- zinc-blende ZnS in F-43m, #216: GW (G₀W₀@PBEsol) calculated E_gap 3.3 eV [observed: band gap = 3.6 eV (β, 0 K)]
- SrBiSbO6 in P312, #149: PBE+D3 calculated E_gap 1.4 eV
- B4N3P in Cm, +1.2% shear strain between [010] and [100]: PBE calculated E_gap 1.4 eV
- boron nitride in Fmm2, #42, -1% uniaxial strain along [010]: GFN1-xTB (tight binding) calculated E_gap 3.8 eV [observed: unstrained BN (hexagonal, P63/mmc): band gap = 5.95 eV (single crystal, direct, estimated from experiment)]